First-principles data

Task: estimate the DFT-r2SCAN result for monoclinic ordered Ga0.5Al0.5 [C2/m, monoclinic].
Answer: DOS(EF) 0.39 per eV per atom

Task: estimate the DFT-r2SCAN result for monoclinic PdAu2Ga8 intermetallic [C2/m, monoclinic].
Answer: DOS(EF) 0.31 per eV per atom

Task: estimate the DFT-r2SCAN result for Ag3Zn4 [Immm].
Answer: DOS(EF) 0.22 per eV per atom

Q: What does r²SCAN+rVV10 give for monoclinic Ag3Se4Te2 [C2/m, monoclinic]?
A: The DOS(EF) is 0.32 per eV per atom.

Q: What does DFT-r2SCAN give for triclinic strontium palladium oxide (Sr3Pd16O32) [P-1, triclinic]?
A: The DOS(EF) is 0.28 per eV per atom.

Q: What does DFT-r2SCAN give for hexagonal Al3GeIrSnY3 [P-6, hexagonal]?
A: The DOS(EF) is 0.24 per eV per atom.

Task: estimate the DFT-r2SCAN result for tetragonal strontium tantalum oxide (SrTaO3) [P4/mbm, tetragonal].
Answer: DOS(EF) 0.24 per eV per atom

Q: What does DFT-r2SCAN give for rhombohedral La3Rh2Pt7 intermetallic [R-3m, rhombohedral]?
A: The DOS(EF) is 0.66 per eV per atom.

Task: estimate the DFT-r2SCAN result for monoclinic La4CoPd intermetallic [C2/c, monoclinic].
Answer: DOS(EF) 1.09 per eV per atom

Q: What does DFT-r2SCAN give for monoclinic La6Ir3Au intermetallic [P2_1/m, monoclinic]?
A: The DOS(EF) is 0.61 per eV per atom.

Q: What does DFT-r2SCAN give for tetragonal Co2NiAl intermetallic [I-4m2, tetragonal]?
A: The DOS(EF) is 0.74 per eV per atom.

Task: estimate the DFT-r2SCAN result for monoclinic La2Mg3Ru2 intermetallic [C2/m, monoclinic].
Answer: DOS(EF) 0.49 per eV per atom

Q: What does DFT-r2SCAN give for tetragonal Ca5MgGa4 intermetallic [P4/mmm, tetragonal]?
A: The DOS(EF) is 0.48 per eV per atom.

Q: What does DFT-r2SCAN give for orthorhombic Mg2ZrPd2 intermetallic [Cmmm, orthorhombic]?
A: The DOS(EF) is 0.68 per eV per atom.

Task: estimate the DFT-r2SCAN result for monoclinic ordered Ca2In0.5Ga0.5 [C2/c, monoclinic].
Answer: DOS(EF) 0.50 per eV per atom

Q: What does DFT-r2SCAN give for orthorhombic silver antimonide (Ag11Sb3) [Amm2, orthorhombic]?
A: The DOS(EF) is 0.18 per eV per atom.

Q: What does r²SCAN+rVV10 give for monoclinic thallium copper scandium selenide (TlCuScSe3) [P2_1/m, monoclinic]?
A: The DOS(EF) is 0.44 per eV per atom.

Task: estimate the DFT-r2SCAN result for orthorhombic LaRh2Al3 intermetallic [Cmcm, orthorhombic].
Answer: DOS(EF) 0.45 per eV per atom

Q: What does DFT-r2SCAN give for hexagonal scandium ruthenium telluride (Sc6RuTe2) [P-62m, hexagonal]?
A: The DOS(EF) is 0.96 per eV per atom.

Task: estimate the DFT-r2SCAN result for orthorhombic MgTa5Ru6 intermetallic [Immm, orthorhombic].
Answer: DOS(EF) 0.79 per eV per atom

Task: estimate the DFT-r2SCAN result for tetragonal ytterbium copper arsenide (YbCuAs2) [P4/nmm, tetragonal].
Answer: DOS(EF) 0.79 per eV per atom

Task: estimate the DFT-r2SCAN result for tetragonal zirconium titanium silver carbide (ZrTi2AgC) [P4/mmm, tetragonal].
Answer: DOS(EF) 0.53 per eV per atom

Q: What does DFT-r2SCAN give for cubic IrInSn intermetallic [F-43m, cubic]?
A: The DOS(EF) is 0.50 per eV per atom.

Task: estimate the DFT-r2SCAN result for tetragonal yttrium aluminum phosphide (Y12Al7P) [I4/mcm, tetragonal].
Answer: DOS(EF) 0.47 per eV per atom